DFT results

DD-PBE0 + transition-state theory with r²SCAN prefactors predicts that interstitial H in amorphous In-Ga-Zn oxide (In:Ga:Zn = 3:2:1) (174-atom sample no. 4) (remark: a learned potential made the glass; the activation energy is too high, to judge by measurements) has a log10 of the defect's diffusivity in cm²/s (charge +1, at 100 °C) of -17.9, a log10 of the defect's diffusivity in cm²/s (charge +1, at 200 °C) of -14.4, a log10 of the defect's diffusivity in cm²/s (charge +1, at 300 °C) of -12.2 and a log10 of the defect's diffusivity in cm²/s (charge +1, at 400 °C) of -10.7.
HISS + transition-state theory with r²SCAN prefactors predicts that an O vacancy in amorphous InGaZnO4 of low density (4.75 g/cm³) (mean over samples) (remark: a learned potential made the glass; not checked against measurements) has a log10 of the defect's diffusivity in cm²/s (at 100 °C, Fermi level at the conduction band minimum, with trapping at charge 0) of -36.7, a log10 of the defect's diffusivity in cm²/s (at 200 °C, Fermi level at the conduction band minimum, with trapping at charge 0) of -29.1, a log10 of the defect's diffusivity in cm²/s (at 300 °C, Fermi level at the conduction band minimum, with trapping at charge 0) of -24.2 and a log10 of the defect's diffusivity in cm²/s (at 400 °C, Fermi level at the conduction band minimum, with trapping at charge 0) of -20.7.
HSE06 + transition-state theory with r²SCAN prefactors gives V_O in amorphous In-Ga-O (In:Ga = 3:1 at. ratio) (model 8 (180 atoms/cell)) (remark: a learned potential made the glass; not checked against measurements; corrected for the glass's own relaxation) a log10 of the defect's diffusivity in cm²/s (charge +2, at 100 °C) of -21.4, a log10 of the defect's diffusivity in cm²/s (charge +2, at 200 °C) of -16.8, a log10 of the defect's diffusivity in cm²/s (charge +2, at 300 °C) of -13.8 and a log10 of the defect's diffusivity in cm²/s (charge +2, at 400 °C) of -11.7.
DD-PBE0 + transition-state theory with r²SCAN prefactors predicts that H interstitial in amorphous In-Ga-Zn-O (In:Ga:Zn = 2:1:2) (model 2 (161 atoms/cell)) (remark: a learned potential made the glass; the activation energy is too high, to judge by measurements) has a log10 of the defect's diffusivity in cm²/s (charge +1, at 100 °C) of -21.5, a log10 of the defect's diffusivity in cm²/s (charge +1, at 200 °C) of -17.1, a log10 of the defect's diffusivity in cm²/s (charge +1, at 300 °C) of -14.3 and a log10 of the defect's diffusivity in cm²/s (charge +1, at 400 °C) of -12.2.
DD-PBE0 + transition-state theory with r²SCAN prefactors gives V_O in amorphous In-Zn-O (In:Zn = 2:1 at. ratio) (mean over samples) (remark: a learned potential made the glass; not checked against measurements) a log10 of the defect's diffusivity in cm²/s (charge +2, at 100 °C) of -16.0, a log10 of the defect's diffusivity in cm²/s (charge +2, at 200 °C) of -12.8, a log10 of the defect's diffusivity in cm²/s (charge +2, at 300 °C) of -10.7 and a log10 of the defect's diffusivity in cm²/s (charge +2, at 400 °C) of -9.3.
HSE06 + transition-state theory with r²SCAN prefactors predicts that amorphous gallium zinc oxide (Ga:Zn = 1:1 in atomic ratio) with interstitial hydrogen (mean over samples) (remark: a learned potential made the glass; the activation energy is too high, to judge by measurements) has a log10 of the defect's diffusivity in cm²/s (at 100 °C, Fermi level at the conduction band minimum, with trapping at charge -1) of -17.4, a log10 of the defect's diffusivity in cm²/s (at 200 °C, Fermi level at the conduction band minimum, with trapping at charge -1) of -14.0, a log10 of the defect's diffusivity in cm²/s (at 300 °C, Fermi level at the conduction band minimum, with trapping at charge -1) of -11.8 and a log10 of the defect's diffusivity in cm²/s (at 400 °C, Fermi level at the conduction band minimum, with trapping at charge -1) of -10.3.
r²SCAN + transition-state theory gives oxygen vacancy in amorphous In–Ga–Zn–O (In:Ga:Zn = 5:1:6) (model 2 (162 atoms/cell)) (remark: a learned potential made the glass; not checked against measurements; corrected for the glass's own relaxation) a log10 of the defect's diffusivity in cm²/s (at 300 °C, Fermi level at the conduction band minimum, with trapping at charge 0) of -12.5 and a log10 of the defect's diffusivity in cm²/s (at 400 °C, Fermi level at the conduction band minimum, with trapping at charge 0) of -10.6.
r²SCAN + transition-state theory gives oxygen vacancy in amorphous In–Ga–Zn–O (In:Ga:Zn = 1:4:1) (model 2 (174 atoms/cell)) (remark: a learned potential made the glass; not checked against measurements) a log10 of the defect's diffusivity in cm²/s (at 100 °C, Fermi level at the conduction band minimum, with trapping at charge 0) of -16.6, a log10 of the defect's diffusivity in cm²/s (at 200 °C, Fermi level at the conduction band minimum, with trapping at charge 0) of -13.5, a log10 of the defect's diffusivity in cm²/s (at 300 °C, Fermi level at the conduction band minimum, with trapping at charge 0) of -11.5 and a log10 of the defect's diffusivity in cm²/s (at 400 °C, Fermi level at the conduction band minimum, with trapping at charge 0) of -10.1.
HSE06 + transition-state theory with r²SCAN prefactors gives H interstitial in amorphous In-Ga-Zn-O (In:Ga:Zn = 1:3:2) (model 4 (168 atoms/cell)) (remark: a learned potential made the glass; the activation energy is too high, to judge by measurements) a log10 of the defect's diffusivity in cm²/s (charge +1, at 100 °C) of -18.3, a log10 of the defect's diffusivity in cm²/s (charge +1, at 200 °C) of -14.7, a log10 of the defect's diffusivity in cm²/s (charge +1, at 300 °C) of -12.4 and a log10 of the defect's diffusivity in cm²/s (charge +1, at 400 °C) of -10.8.
HISS + transition-state theory with r²SCAN prefactors gives interstitial H in amorphous In-Ga-Zn oxide (In:Ga:Zn = 3:1:1) (mean over samples) (remark: a learned potential made the glass; the activation energy is too high, to judge by measurements) a log10 of the defect's diffusivity in cm²/s (at 100 °C, Fermi level at the conduction band minimum, with trapping at charge -1) of -19.3, a log10 of the defect's diffusivity in cm²/s (at 200 °C, Fermi level at the conduction band minimum, with trapping at charge -1) of -15.4, a log10 of the defect's diffusivity in cm²/s (at 300 °C, Fermi level at the conduction band minimum, with trapping at charge -1) of -12.9 and a log10 of the defect's diffusivity in cm²/s (at 400 °C, Fermi level at the conduction band minimum, with trapping at charge -1) of -11.2.
HISS + transition-state theory with r²SCAN prefactors predicts that oxygen vacancy in amorphous In–Ga–Zn–O (In:Ga:Zn = 2:1:1) (model 8 (171 atoms/cell)) (remark: a learned potential made the glass; not checked against measurements) has a log10 of the defect's diffusivity in cm²/s (charge +2, at 100 °C) of -23.6, a log10 of the defect's diffusivity in cm²/s (charge +2, at 200 °C) of -19.0, a log10 of the defect's diffusivity in cm²/s (charge +2, at 300 °C) of -16.1 and a log10 of the defect's diffusivity in cm²/s (charge +2, at 400 °C) of -14.0.
r²SCAN + transition-state theory predicts that oxygen vacancy in amorphous In–Ga–Zn–O (In:Ga:Zn = 4:1:1) (model 2 (174 atoms/cell)) (remark: a learned potential made the glass; not checked against measurements; the highest saddle's energy is only estimated; corrected for the glass's own relaxation) has a log10 of the defect's diffusivity in cm²/s (charge +2, at 100 °C) of -21.9, a log10 of the defect's diffusivity in cm²/s (charge +2, at 200 °C) of -17.6, a log10 of the defect's diffusivity in cm²/s (charge +2, at 300 °C) of -14.8 and a log10 of the defect's diffusivity in cm²/s (charge +2, at 400 °C) of -12.9.
HSE06 + transition-state theory with r²SCAN prefactors gives amorphous indium gallium oxide (In:Ga = 1:2 in atomic ratio) with interstitial hydrogen (model 6 (180 atoms/cell)) (remark: a learned potential made the glass; the activation energy is too high, to judge by measurements) a log10 of the defect's diffusivity in cm²/s (charge +1, at 100 °C) of -17.3, a log10 of the defect's diffusivity in cm²/s (charge +1, at 200 °C) of -14.0, a log10 of the defect's diffusivity in cm²/s (charge +1, at 300 °C) of -11.8 and a log10 of the defect's diffusivity in cm²/s (charge +1, at 400 °C) of -10.3.
HSE06 (relaxed in HSE06) + transition-state theory with r²SCAN prefactors gives H interstitial in amorphous In-Ga-Zn-O (In:Ga:Zn = 1:2:1) (model 5 (171 atoms/cell)) (remark: a learned potential made the glass; the activation energy is too high, to judge by measurements; the highest saddle's energy is only estimated) a log10 of the defect's diffusivity in cm²/s (at 100 °C, Fermi level at the conduction band minimum, with trapping at charge -1) of -16.8, a log10 of the defect's diffusivity in cm²/s (at 200 °C, Fermi level at the conduction band minimum, with trapping at charge -1) of -13.6, a log10 of the defect's diffusivity in cm²/s (at 300 °C, Fermi level at the conduction band minimum, with trapping at charge -1) of -11.5 and a log10 of the defect's diffusivity in cm²/s (at 400 °C, Fermi level at the conduction band minimum, with trapping at charge -1) of -10.1.
HISS + transition-state theory with r²SCAN prefactors predicts that an O vacancy in amorphous In-Ga oxide (In:Ga = 2:1) (mean over samples) (remark: a learned potential made the glass; not checked against measurements) has a log10 of the defect's diffusivity in cm²/s (at 100 °C, Fermi level at the conduction band minimum, with trapping at charge 0) of -21.6, a log10 of the defect's diffusivity in cm²/s (at 200 °C, Fermi level at the conduction band minimum, with trapping at charge 0) of -17.2, a log10 of the defect's diffusivity in cm²/s (at 300 °C, Fermi level at the conduction band minimum, with trapping at charge 0) of -14.4 and a log10 of the defect's diffusivity in cm²/s (at 400 °C, Fermi level at the conduction band minimum, with trapping at charge 0) of -12.3.
DD-PBE0 + transition-state theory with r²SCAN prefactors predicts that oxygen vacancy in amorphous In–Ga–Zn–O (In:Ga:Zn = 1:1:4) (model 3 (156 atoms/cell)) (remark: a learned potential made the glass; not checked against measurements; the highest saddle's energy is only estimated) has a log10 of the defect's diffusivity in cm²/s (at 100 °C, Fermi level at the conduction band minimum, with trapping at charge 0) of -31.0, a log10 of the defect's diffusivity in cm²/s (at 200 °C, Fermi level at the conduction band minimum, with trapping at charge 0) of -24.6, a log10 of the defect's diffusivity in cm²/s (at 300 °C, Fermi level at the conduction band minimum, with trapping at charge 0) of -20.3 and a log10 of the defect's diffusivity in cm²/s (at 400 °C, Fermi level at the conduction band minimum, with trapping at charge 0) of -17.3.
DD-PBE0 + transition-state theory with r²SCAN prefactors predicts that V_O in amorphous Ga-Zn-O (Ga:Zn = 1:2 at. ratio) (model 2 (156 atoms/cell)) (remark: a learned potential made the glass; not checked against measurements; corrected for the glass's own relaxation) has a log10 of the defect's diffusivity in cm²/s (at 100 °C, Fermi level at the conduction band minimum, with trapping at charge 0) of -35.6, a log10 of the defect's diffusivity in cm²/s (at 200 °C, Fermi level at the conduction band minimum, with trapping at charge 0) of -28.6, a log10 of the defect's diffusivity in cm²/s (at 300 °C, Fermi level at the conduction band minimum, with trapping at charge 0) of -24.0 and a log10 of the defect's diffusivity in cm²/s (at 400 °C, Fermi level at the conduction band minimum, with trapping at charge 0) of -20.7.
r²SCAN + transition-state theory predicts that amorphous gallium zinc oxide (Ga:Zn = 5:1 in atomic ratio) with interstitial hydrogen (model 8 (174 atoms/cell)) (remark: a learned potential made the glass; the activation energy is too high, to judge by measurements) has a log10 of the defect's diffusivity in cm²/s (at 100 °C, Fermi level at the conduction band minimum, with trapping at charge -1) of -17.4, a log10 of the defect's diffusivity in cm²/s (at 200 °C, Fermi level at the conduction band minimum, with trapping at charge -1) of -13.9, a log10 of the defect's diffusivity in cm²/s (at 300 °C, Fermi level at the conduction band minimum, with trapping at charge -1) of -11.6 and a log10 of the defect's diffusivity in cm²/s (at 400 °C, Fermi level at the conduction band minimum, with trapping at charge -1) of -10.0.
HSE06 (relaxed in HSE06) + transition-state theory with r²SCAN prefactors predicts that V_O in amorphous Ga-Zn-O (Ga:Zn = 2:1 at. ratio) (model 2 (168 atoms/cell)) (remark: a learned potential made the glass; not checked against measurements) has a log10 of the defect's diffusivity in cm²/s (at 100 °C, Fermi level at the conduction band minimum, with trapping at charge 0) of -30.5, a log10 of the defect's diffusivity in cm²/s (at 200 °C, Fermi level at the conduction band minimum, with trapping at charge 0) of -24.0, a log10 of the defect's diffusivity in cm²/s (at 300 °C, Fermi level at the conduction band minimum, with trapping at charge 0) of -19.8 and a log10 of the defect's diffusivity in cm²/s (at 400 °C, Fermi level at the conduction band minimum, with trapping at charge 0) of -16.8.
HISS + transition-state theory with r²SCAN prefactors gives an O vacancy in amorphous In-Zn oxide (In:Zn = 1:1) (mean over samples) (remark: a learned potential made the glass; not checked against measurements) a log10 of the defect's diffusivity in cm²/s (at 100 °C, Fermi level at the conduction band minimum, with trapping at charge 0) of -20.8, a log10 of the defect's diffusivity in cm²/s (at 200 °C, Fermi level at the conduction band minimum, with trapping at charge 0) of -16.7, a log10 of the defect's diffusivity in cm²/s (at 300 °C, Fermi level at the conduction band minimum, with trapping at charge 0) of -14.1 and a log10 of the defect's diffusivity in cm²/s (at 400 °C, Fermi level at the conduction band minimum, with trapping at charge 0) of -12.3.
HISS + transition-state theory with r²SCAN prefactors predicts that interstitial H in amorphous In-Zn oxide (In:Zn = 1:2) (156-atom sample no. 4) (remark: a learned potential made the glass; the activation energy is too high, to judge by measurements) has a log10 of the defect's diffusivity in cm²/s (charge +1, at 100 °C) of -17.5, a log10 of the defect's diffusivity in cm²/s (charge +1, at 200 °C) of -14.0, a log10 of the defect's diffusivity in cm²/s (charge +1, at 300 °C) of -11.7 and a log10 of the defect's diffusivity in cm²/s (charge +1, at 400 °C) of -10.1.
HSE06 + transition-state theory with r²SCAN prefactors predicts that interstitial H in amorphous In-Ga-Zn oxide (In:Ga:Zn = 1:3:6) (mean over samples) (remark: a learned potential made the glass; the activation energy is too high, to judge by measurements) has a log10 of the defect's diffusivity in cm²/s (charge +1, at 100 °C) of -16.7, a log10 of the defect's diffusivity in cm²/s (charge +1, at 200 °C) of -13.4, a log10 of the defect's diffusivity in cm²/s (charge +1, at 300 °C) of -11.3 and a log10 of the defect's diffusivity in cm²/s (charge +1, at 400 °C) of -9.9.
r²SCAN + transition-state theory gives amorphous indium zinc oxide (In:Zn = 1:3 in atomic ratio) with interstitial hydrogen (model 1 (153 atoms/cell)) (remark: a learned potential made the glass; the activation energy is too high, to judge by measurements) a log10 of the defect's diffusivity in cm²/s (charge +1, at 100 °C) of -16.2, a log10 of the defect's diffusivity in cm²/s (charge +1, at 200 °C) of -13.1, a log10 of the defect's diffusivity in cm²/s (charge +1, at 300 °C) of -11.1 and a log10 of the defect's diffusivity in cm²/s (charge +1, at 400 °C) of -9.7.
HISS + transition-state theory with r²SCAN prefactors predicts that amorphous indium gallium oxide (In:Ga = 1:5 in atomic ratio) with interstitial hydrogen (model 2 (180 atoms/cell)) (remark: a learned potential made the glass; the activation energy is too high, to judge by measurements) has a log10 of the defect's diffusivity in cm²/s (at 100 °C, Fermi level at the conduction band minimum, with trapping at charge -1) of -23.8, a log10 of the defect's diffusivity in cm²/s (at 200 °C, Fermi level at the conduction band minimum, with trapping at charge -1) of -19.3, a log10 of the defect's diffusivity in cm²/s (at 300 °C, Fermi level at the conduction band minimum, with trapping at charge -1) of -16.3 and a log10 of the defect's diffusivity in cm²/s (at 400 °C, Fermi level at the conduction band minimum, with trapping at charge -1) of -14.2.
DD-PBE0 + transition-state theory with r²SCAN prefactors gives oxygen vacancy in amorphous In–Ga–Zn–O (In:Ga:Zn = 5:1:3) (mean over samples) (remark: a learned potential made the glass; not checked against measurements) a log10 of the defect's diffusivity in cm²/s (charge +2, at 100 °C) of -20.3, a log10 of the defect's diffusivity in cm²/s (charge +2, at 200 °C) of -16.3, a log10 of the defect's diffusivity in cm²/s (charge +2, at 300 °C) of -13.7 and a log10 of the defect's diffusivity in cm²/s (charge +2, at 400 °C) of -11.8.
r²SCAN + transition-state theory predicts that interstitial H in amorphous In-Ga-Zn oxide (In:Ga:Zn = 1:1:2) (162-atom sample no. 7) (remark: a learned potential made the glass; the activation energy is too high, to judge by measurements; corrected for the glass's own relaxation) has a log10 of the defect's diffusivity in cm²/s (charge +1, at 100 °C) of -17.7, a log10 of the defect's diffusivity in cm²/s (charge +1, at 200 °C) of -14.1, a log10 of the defect's diffusivity in cm²/s (charge +1, at 300 °C) of -11.8 and a log10 of the defect's diffusivity in cm²/s (charge +1, at 400 °C) of -10.2.
HSE06 (relaxed in HSE06) + transition-state theory with r²SCAN prefactors gives interstitial H in amorphous Ga2O3 (180-atom sample no. 7) (remark: a learned potential made the glass; the activation energy is too high, to judge by measurements) a log10 of the defect's diffusivity in cm²/s (at 100 °C, Fermi level at the conduction band minimum, with trapping at charge -1) of -22.2, a log10 of the defect's diffusivity in cm²/s (at 200 °C, Fermi level at the conduction band minimum, with trapping at charge -1) of -17.8, a log10 of the defect's diffusivity in cm²/s (at 300 °C, Fermi level at the conduction band minimum, with trapping at charge -1) of -14.9 and a log10 of the defect's diffusivity in cm²/s (at 400 °C, Fermi level at the conduction band minimum, with trapping at charge -1) of -12.8.
r²SCAN + transition-state theory gives V_O in amorphous In-Zn-O (In:Zn = 5:1 at. ratio) (mean over samples) (remark: a learned potential made the glass; not checked against measurements) a log10 of the defect's diffusivity in cm²/s (at 100 °C, Fermi level at the conduction band minimum, with trapping at charge 0) of -16.9, a log10 of the defect's diffusivity in cm²/s (at 200 °C, Fermi level at the conduction band minimum, with trapping at charge 0) of -13.6, a log10 of the defect's diffusivity in cm²/s (at 300 °C, Fermi level at the conduction band minimum, with trapping at charge 0) of -11.5 and a log10 of the defect's diffusivity in cm²/s (at 400 °C, Fermi level at the conduction band minimum, with trapping at charge 0) of -10.0.